monoclinic Ga₂O₃, Si interstitial defect (Siᵢ), charge +4 by HSE06 (remark: rough, as a distortion around the defect is nearly unstable) => on-site force constant of Si along the softest direction 40.2 eV/Å², on-site force constant of Si along the intermediate principal axis 42.9 eV/Å², on-site force constant of Si along the stiffest direction 49.1 eV/Å²
rhombohedral BaTiO₃, Ir dopant on a Ba site (Ir_{Ba}) by DD-RSH-CAM (remark: spin-orbit coupling matters here, and is left out; less sure for a partly filled d or f shell; a charge may not be stable) => transition level ε(4+/3+) measured from the VBM 1.45 eV, transition level ε(4+/3+) measured down from the CBM 3.74 eV, transition level ε(3+/2+) measured from the VBM 1.60 eV, transition level ε(3+/2+) measured down from the CBM 3.59 eV, transition level ε(2+/1+) measured from the VBM 1.72 eV, transition level ε(2+/1+) measured down from the CBM 3.47 eV
interstitial H near the interface of Al2O3 on As-terminated GaAs(001), 2.4 Å into the GaAs from interface 2, the lower As-terminated (001) face of GaAs against Al2O3, bonded to 1 As at charge +1, bonded to 1 Ga at charge -1 by HSE06 (remark: one site in one model) => total spin moment in charge state 0 1 μ_B, minimum bond length at the H atom (H–As bond), charge state 0 1.563 angstrom, net atomic charge on the H atom from IAO population analysis, charge state 0 -0.03 e, peak single-atom spin from Hirshfeld population analysis, on Ga, in the 0 charge state 0.33 μ_B
polar o-phase HfO₂ (Pca21, No. 29) with Se at an anion-site fraction of 1.56%, stress-free, Hf32O63Se cell, single domain, axis 1 the long one and 3 along the polarization as counted from fluorite by PBEsol (remark: not checked against measurements) => piezoelectric charge constant d33 -2.2 pm/V, piezoelectric charge constant d31 -2.6 pm/V, piezoelectric charge constant d32 -2.0 pm/V, piezoelectric charge constant d15 -2.7 pm/V, piezoelectric charge constant d24 8.3 pm/V, effective piezoelectric coefficient d33,f of a clamped film along c -3.70 pm/V
gaseous AsMe2(SiMe3), name: dimethyl(trimethylsilyl)arsine by B2GP-PLYP-D3(BJ)//ωB97X-D3(BJ) (remark: not checked against measurements) => vertical ionization energy 7.99 eV, adiabatic ionisation energy 7.28 eV
TiSi (titanium silicide) [Pnma, #62], one extra Ta atom, having taken the site of one Ti, which it pushed off by r2SCAN => net Bader charge of tantalum 0.58 e, Ta site moment, m(Ta) 0.04 μ_B, Ω_rel 26.4 Å3, minimum Ta-Si distance 2.49 angstrom, minimum Ta-Ti distance 2.58 angstrom
clean Si(100) p(2×2) with buckled dimers, reaction ZrCl4 → ZrCl3* + Cl* (dissociative adsorption), 1.18 nm² cell by RPBE//r²SCAN+rVV10 (remark: r2SCAN+rVV10 missed its lab check on barriers; a higher saddle may lie on the way; the saddle covers only a later part of the step; the saddle covers only part of the step) => reverse activation energy 0.04 eV
zinc-blende CdS [F4̄3m, #216], Re dopant on a Cd site (Re_{Cd}) by r²SCAN with HSE06 band edges (remark: such peaks were too low in GaN) => free-to-bound emission peak (radiative electron capture, initial q = +2) 0.80 eV
PtAl₂ intermetallic [Fm3̄m, #225], fluorite-type structure, in shear on (110) along [1-10], other stresses relaxed by r2SCAN (remark: past the first instability in r2SCAN) => shear-induced dilatation at 14% shear strain 0.0 %, shear-induced dilatation at 17.5% shear strain -0.1 %, shear-induced dilatation at 21% shear strain -0.2 %, shear-induced dilatation at 24.5% shear strain -0.2 %, shear-induced dilatation at 28% shear strain -0.3 %, shear-induced dilatation at 31.5% shear strain -0.2 %
amorphous In-Ga-Zn oxide (In:Ga:Zn = 5:1:6), Zn atom (with a share of the trapped electrons; neighbours O at 1.93, 2.01 and 2.09 Å; nearest metal In at 2.62 Å; 4.12 Å from the defect) at interstitial H (charge -1; as a hydroxyl; nearest metals Ga at 2.4 Å, In at 2.5 Å, Ga at 2.5 Å, Zn at 2.6 Å and Zn at 2.6 Å) by r²SCAN ΔSCF (remark: not checked against measurements; a learned potential made the glass; it may ionize in a larger cell; metals trap two of the electrons, and in HSE06 such forms are almost never as stable as charge +1; includes a lasting rearrangement of the glass; without the cell's charged background, about 0.2 eV higher per unit of positive charge) => ΔBE(Zn 2p) relative to the Zn mean in the defect-free film -0.24 eV
unpassivated surface of amorphous Al₂O₃, etch step *AlBr + HBr(g) → *AlBr-Br + H (on 1 Br) (HBr splitting its H-Br bond; once the site has reacted with 1 HBr), at a site with one Al that starts bonded to O at 1.71, O at 1.79, O at 1.82 and Br at 2.27 Å, 1.11 nm² cell by r²SCAN+rVV10 (remark: not checked against measurements; one patch of a glass that a learned potential made) => E_ads = E(surface + reactant) − E(surface) − E(reactant) -0.61 eV
amorphous Ga-Zn oxide (Ga:Zn = 5:1), O atom (bonded to 2 Ga; 3.73 Å from the defect) at interstitial H (charge -1; as a hydroxyl; nearest metals Ga at 2.4 Å, Ga at 2.5 Å, Ga at 2.8 Å, Ga at 3.0 Å and Ga at 3.2 Å) by r2SCAN (remark: such values missed their lab check; a learned potential made the glass; metals trap two of the electrons; includes a lasting rearrangement of the glass) => ¹⁷O quadrupole coupling C_Q (eQV_zz/h) 4.52 MHz, asymmetry parameter of the nuclear quadrupole interaction 0.88
reaction CoCp(CO)2(g) + 5 HCOOH(g) → Co(s) + 12 CO(g) + 15/2 H2(g) by ωB97M(2) with measured sublimation enthalpies (remark: the same calculation in ωB97M-V missed its lab check) => ΔH(298 K) of reaction 9.85 eV
MgZnO2 [Pmc21], Sc on Zn's site, an ordered alloy by r2SCAN => Bader charge of the Sc atom in charge state +1 2.03 e
CH₃CHI adsorbed on Ru(0001) precovered with 2,4-dimethylpentadienyl at 1.3 per nm², 1.59 nm² cell, dmpd: 2,4-dimethylpentadienyl by optB88-vdW//rev-vdW-DF2 (remark: the same calculation in rev-vdW-DF2 missed its lab check on clean surfaces) => formation energy E_f with respect to gaseous CH₄, HI and H₂ 0.45 eV
reaction AlH(CH₃)₂* → AlH(CH₃)* + CH₃* on Al-terminated Al₃Ta(110) precovered with 3.6 N(CH₃)₂ per nm², 1.4 nm² cell by rev-vdW-DF2 (remark: this method puts whole depositions too far uphill; an adsorbed state may be short-lived) => reaction energy at infinite separation of the adsorbed species -0.58 eV
hydroxylated (001) surface of monoclinic HfO₂ with 7.6 bridging OH groups per nm², N atom (in C4H12HfN2; bonded to 2 C and Hf) of the adsorbed product of the step O-H* + O-Hf(NMe2)3* → (O)2Hf(NMe2)2* + HNMe2 (earlier: Hf(NMe2)4 binds at O-H and loses NMe2 as HNMe2), coverage 0.95 per nm² by r²SCAN on r²SCAN+rVV10 geometries (remark: the product may have lower forms) => ground-state Bader charge of N -1.32 e, Bader charge on core-ionised N, counting the hole's positive charge -1.20 e, ΔN_Bader of the adsorbate (core-hole state minus ground state, overestimates charge transfer) 0.22
P63mc phase of GaN incorporating 1.2×10²¹ Hf atoms per cm³ in place of 2.78% of its Ga atoms, periodic array of neutral dopants, at the undoped r2SCAN lattice, no spin-orbit coupling by LAK on r²SCAN geometries (remark: the same calculation in HSE06 missed its lab check) => theoretical E_g(charged) − E_g(neutral) for the undoped host with as many extra electrons in jellium -0.022 eV, upward shift of the absorption onset energy (pristine host, same electron density, uniform neutralising background) 1.471 eV, optical effective mass of the undoped host with the same number of electrons added in a jellium background 0.459 m₀, unscreened plasma frequency of the undoped host with the same number of electrons in a jellium background 1.91 eV
antipolar orthorhombic (Pbca) HfO2 with Gd on 6.25% of the cation sites and compensating vacancies on 1.56% of the O sites, clamped to the polar phase's (111) plane at +2% biaxial strain, in its own lowest orientation, one quasi-random Hf30Gd2O63 cell by PBEsol (remark: not checked against measurements) => energy referenced to the polar Pca21 film -8.9 meV per formula unit
Pca2₁ HfO₂ with 12.5% Gd on cation sites, compensated by vacancies on 3.12% of O sites, (001) film at +2% biaxial strain, one quasi-random Hf28Gd4O62 cell, uniform polarization reversal with the polar and spacer layers swapping roles by HSE06 on r²SCAN+rVV10 geometries (remark: 4f levels left out) => theoretical electronic band gap (at the transition state) 5.53 eV
perovskite BaTiO3 with 2 Na for Ba and 2 Nb for Ti in 8 formula units, one quasi-random cell, stress-free, space group Cm, pseudocubic axes a ≤ b ≤ c by PBEsol on r²SCAN+rVV10 geometries (remark: not checked against measurements) => mean Born dynamical charge of oxygen in the a direction -3.12 e, mean Born charge of oxygen in the b direction -3.12 e, mean cc component of the Born effective charge tensor of O -2.84 e
gallium zinc oxide (amorphous, 2 Ga per 1 Zn), Zn atom (bonded to 5 O at 1.94 to 2.50 Å), defect-free, quenched sample 5 by HSE06 on r²SCAN geometries (remark: such values missed their lab check; a learned potential made the glass) => C_Q(⁶⁷Zn) 25.5 MHz
wurtzite AlN [P63mc], interstitial N next to interstitial N, charge +1, C1 symmetry by PBEsol at r²SCAN's lattice => average N–N bond length over 2 neighbors, for the other of the defect's two N atoms 1.377 angstrom, mean d(N-N) over 2 N neighbours of one of the defect's two N atoms 1.378 angstrom
monoclinic P21/c HfO₂ co-doped with Al (6.25%) and Mo (3.12%) on the cation sublattice, stress-free, one quasi-random Hf29Al2MoO64 cell by PBEsol (remark: not checked against measurements) => mean electronic dielectric constant 5.04
initial complex formed between RhClF₂ and HF in the gas phase before protolytic cleavage to RhF₃ and HCl, triplet by ωB97X-D3(BJ) => H-Cl internuclear distance for the bond formed in going from reactants to products 4.58 angstrom, Mayer bond index of the H-Cl bond that the reaction creates 0.00
4H-SiC [P6₃mc, #186], Be dopant on a Si site neighboring a Sc dopant on a Si site (Be_{Si}–Sc_{Si}), 4H polytype, charge -2, spin 1/2, on the hexagonal site of Si and the quasi-cubic site of Si, about Cs symmetry, nucleus: C with 4 Si at 1.86 to 1.91 Å, 2.81 Å from the atom with the most spin, mean of 2 alike by HSE06 => A_iso(¹³C) 17.5 MHz, b(¹³C) (where A∥ = a + 2b) 4.92 MHz, atomic spin population (Voronoi partitioning) 0.044 electrons, PAW-sphere s spin population of the atom 0.003 electrons, local p-channel spin population (PAW-sphere projection) 0.025 electrons
Mn substituting for Ti at the coincidence interface of C54 TiSi2(001) with Ti-terminated TiN(111), one solute atom per 1.38 nm², matched at 7:19 surface cells, rotated by 4.2°, TiN strained by -3.1% and -3.6%, with a the shortest axis and c the longest by PBEsol (remark: not checked against measurements; an idealized interface, with no sites tried inside the TiN; the host has moments that may be an artifact; the interface was relaxed in a higher electronic state) => minimum segregation energy over all sites, relative to a substitutional site in bulk TiSi₂ (negative if bound) -0.88 eV
wurtzite GaN [P6₃mc, #186], N self-interstitial neighboring a N self-interstitial (Nᵢ–Nᵢ), charge +1, C1 symmetry, local vibrational mode: the 5th highest of 7, in a phonon gap by r2SCAN => fractional contribution to the mode kinetic energy from the greater contributor of 2 nitrogen atoms 1.40 Å from the defect's nitrogen 0.58, proportion of the vibrational mode's kinetic energy carried by one atom of the defect's nitrogen pair 0.08, kinetic energy distribution (KED) fraction for one nitrogen atom in the vicinity of the defect 0.06, fraction of the mode's kinetic energy on a Ga atom 1.86 Å from the defect's N atom 0.04, fraction of the mode's kinetic energy on a Ga atom 1.88 Å from the defect's N atom 0.04, mode KE fraction on an N neighbour at 1.40 Å from the defect N (lower value of 2 such neighbours) 0.03
O vacancy near the amorphous SiO₂/β-Ga₂O₃(2̄01) interface, 3.7 Å into the β-Ga2O3 from interface 1, at a site bonded to 3 Ga by HSE06 (remark: one site in one model; a metastable level; not converged with the cell's size; this method missed its lab check; includes rebonding) => vertical level above valence band of β-Ga2O3 (charge +1 to 0) 3.88 eV, relaxation energy after the vertical transition from charge +1 to 0 1.61 eV, vertical level above valence band of β-Ga2O3 (charge 0 to +1) 0.80 eV, relaxation energy after the vertical transition from charge 0 to +1 1.47 eV, mass-weighted distortion ΔQ (+1/0) 7.1 amu^½ Å
ordinary Ge–Ge bond with 2 extra F atoms near the interface of GeO₂ with Ge(001), 1.1 Å into the Ge from interface 1 by HISS (remark: one site in one model; not checked against measurements) => energy of passivation with F₂ molecules as the source or sink of atoms (E_F midway between the Ge VBM and CBM, negative if exothermic) -6.49 eV, passivation reaction energy (negative if exothermic) from 2 HF, releasing H2 (Fermi level at mid-gap of Ge) -0.41 eV
hydroxylated (0001) slab of wurtzite ZnO (bridging OH: 5.6 nm⁻²), Zn atom (in C2H5Zn; bonded to C, and to 2 O of the surface) of reacted ZnEt2 (split into C2H5Zn (on O) and C2H5 (on Zn)), coverage 0.92 per nm² by HSE06 ΔSCF on r²SCAN+rVV10 geometries (remark: its lab check passed, but had no case like this; the slab has an unscreened polarization field; the slab's own field lowers the top's lines by roughly 0.2 eV against the substrate's; its calibration, in a metal, may not carry over; other products may be lower) => Zn 2p3/2 core ionization energy (relative to the vacuum level of the surface with no adsorbate, calibrated using one experimental peak) 1024.80 eV
tetragonal (P42/nmc) HfO₂ co-doped with 6.25 at.% Ba and 6.25 at.% Mo (cation basis), stress-free, one quasi-random Hf28Ba2Mo2O64 cell by HSE06 on r²SCAN+rVV10 geometries (remark: not checked against measurements; the tetragonal cell is distorted, and is tetragonal only on average) => theoretical electronic band gap (counting any defect levels) 3.43 eV